{"formula": "KCmNb6Cl18", "sg": "R3", "xc": "r2SCAN+rVV10", "calculated direct band gap [eV]": 1.21}
{"formula": "Br4 F2 In2 U1", "sg": "C2/m, no. 12", "xc": "HSE06", "calculated direct band gap [eV]": 3.37}